Computed values

DFT-r2SCAN gives tetragonal Ta41Sb8Se8 (space group P4/mmm) (remark: the magnetic order is undecided) a maximum local moment m_max of 0.70 μ_B, a net magnetization of 0.00 T, an absolute DOS spin polarization at E_F of 0.00 % and an energy advantage of parallel spin alignment over the best alternative arrangement of -3 meV per magnetic atom.
DFT-r2SCAN gives Ca4Re7O28 (space group C2/c) (remark: the magnetic order is undecided) a maximum local moment m_max of 0.16 μ_B, a net magnetization of 0.02 T, an absolute DOS spin polarization at E_F of 63 % and an energy advantage of parallel spin alignment over the best alternative arrangement of 0.0 meV per magnetic atom.
DFT-r2SCAN predicts that tetragonal V5Ni2Rh (space group P-4m2) has a maximum local moment m_max of 0.80 μ_B, a net magnetization of 0.36 T, an absolute DOS spin polarization at E_F of 29 % and an energy advantage of parallel spin alignment over the best alternative arrangement of 9 meV per magnetic atom.
DFT-r2SCAN predicts that monoclinic Na5Ca7Co4N12 (space group C2) has a maximum local moment m_max of 1.68 μ_B, a net magnetization of 0.00 T, an absolute DOS spin polarization at E_F of 11 % and an energy advantage of parallel spin alignment over the best alternative arrangement of -28 meV per magnetic atom.
DFT-r2SCAN predicts that triclinic Sr7Cu16ZnO24 (space group P1) has a maximum local moment m_max of 0.53 μ_B and a net magnetization of 0.00 T.
r2SCAN+U predicts that rhombohedral NiMnO3 (space group R3c) has a maximum local moment m_max of 2.62 μ_B, a net magnetization of 0.25 T and an energy advantage of parallel spin alignment over the best alternative arrangement of -33 meV per magnetic atom. In experiments on NiMnO3 (R-3), the ordered moment is 2.2 μB (for Mn, neutron diffraction). In experiments on NiMnO3 (ilmenite, R-3), the saturation magnetisation is 0.126 T (298 K).
r2SCAN+rVV10 predicts that monoclinic vanadium ditelluride (space group C2/m) (remark: the magnetic order is undecided) has a maximum local moment m_max of 1.78 μ_B, a net magnetization of 0.22 T, an absolute DOS spin polarization at E_F of 50 % and an energy advantage of parallel spin alignment over the best alternative arrangement of 3 meV per magnetic atom.
DFT-r2SCAN gives triclinic Ca47Sc2Al17 (space group P1) a maximum local moment m_max of 0.88 μ_B, a net magnetization of 0.00 T, an absolute DOS spin polarization at E_F of 0.00 % and an energy advantage of parallel spin alignment over the best alternative arrangement of -17 meV per magnetic atom.
DFT-r2SCAN gives orthorhombic Mn3N (space group Cmmm) a maximum local moment m_max of 4.05 μ_B, a net magnetization of 0.06 T, an absolute DOS spin polarization at E_F of 24 % and an energy advantage of parallel spin alignment over the best alternative arrangement of -159 meV per magnetic atom.
r2SCAN+rVV10 gives monoclinic K8FeSb7S16 (space group C2) a maximum local moment m_max of 3.63 μ_B, a net magnetization of 0.00 T and an energy advantage of parallel spin alignment over the best alternative arrangement of -6 meV per magnetic atom.
DFT-r2SCAN gives tetragonal Mn15Ge5C4 (space group P4/m) a maximum local moment m_max of 3.85 μ_B, a net magnetization of 0.13 T, an absolute DOS spin polarization at E_F of 6 % and an energy advantage of parallel spin alignment over the best alternative arrangement of -81 meV per magnetic atom.
DFT-r2SCAN gives orthorhombic PaMnGe (space group Pnma) (remark: the magnetic order is undecided) a maximum local moment m_max of 3.23 μ_B and an energy advantage of parallel spin alignment over the best alternative arrangement of 4 meV per magnetic atom.